DFT (r2SCAN) run on CuAu-I GaAlAs₂, neutral vacancy on the Ga sublattice (V_Ga), in the gallium-rich limit finished: energy of formation with atoms fixed at their unrelaxed positions = 4.14 eV
DFT (r2SCAN) run on AlB2-type yttrium diboride, neutral vacancy on the Y sublattice (V_Y), in the yttrium-rich limit finished: energy of formation with atoms fixed at their unrelaxed positions = 4.92 eV
DFT (r2SCAN) run on tetragonal ScTi₂Al₅ (space group I4/mmm), neutral vacancy on the Ti sublattice (V_Ti), in the titanium-rich limit finished: energy of formation with atoms fixed at their unrelaxed positions = 2.29 eV
DFT (r2SCAN) run on hexagonal TaRu₇ (space group P-6m2), neutral vacancy on the Ta sublattice (V_Ta), in the tantalum-rich limit finished: energy of formation with atoms fixed at their unrelaxed positions = 4.52 eV, variation of the total magnetic moment = 0.0 μB
DFT (r2SCAN) run on Ti3Rh5 (space group Pbam), neutral Rh vacancy, site 4h at 0.19 0.11 0.5, Rh-rich finished: energy of formation with atoms fixed at their unrelaxed positions = 2.54 eV, variation of the total magnetic moment = 0.0 μB
DFT (r2SCAN) run on monoclinic BaSn(PO₄)₂ (space group C2/m), neutral vacancy on the Ba sublattice (V_Ba), in the barium-rich limit finished: energy of formation with atoms fixed at their unrelaxed positions = 12.73 eV, variation of the total magnetic moment = 2 μB
DFT (r2SCAN) run on hexagonal ScIr₃B₄ (space group P6₃/m), neutral vacancy on the Sc sublattice (V_Sc), in the scandium-rich limit finished: energy of formation with atoms fixed at their unrelaxed positions = 4.68 eV, variation of the total magnetic moment = 0.0 μB
DFT (r2SCAN) run on chalcopyrite cadmium silicon arsenide, neutral vacancy on the As sublattice (V_As), in the arsenic-rich limit finished: energy of formation with atoms fixed at their unrelaxed positions = 3.20 eV
r2SCAN+rVV10 run on MgZnSe2 (space group Pmn21), neutral Mg vacancy, Mg-rich finished: energy of formation with atoms fixed at their unrelaxed positions = 5.56 eV, variation of the total magnetic moment = 2 μB
DFT (r2SCAN) run on orthorhombic Al₂B₂₄C (space group Pnn2), neutral vacancy on the Al sublattice (V_Al), 2b site (0, 0.5, 0.31), under Al-rich conditions (remark: Another defect let the crystal relax to a form that is 3 meV per atom lower, so the crystal may be unstable, though in a metal so small a gain may come from the sampling of k-points) finished: energy of formation with atoms fixed at their unrelaxed positions = -4.01 eV
DFT (r2SCAN) run on L21 Co₂TiAl, neutral vacancy on the Al sublattice (V_Al), in the aluminum-rich limit (remark: ends as Co on Al's site beside a vacancy of Co) finished: energy of formation with atoms fixed at their unrelaxed positions = 4.34 eV, variation of the total magnetic moment = 0.8 μB
DFT (r2SCAN) run on rhombohedral RuSiP₃O₁₁ (space group R-3c), neutral vacancy on the O sublattice (V_O), 36f site at (0.09, 0.22, 0.87), O-rich conditions finished: energy of formation with atoms fixed at their unrelaxed positions = 4.69 eV, variation of the total magnetic moment = 0.0 μB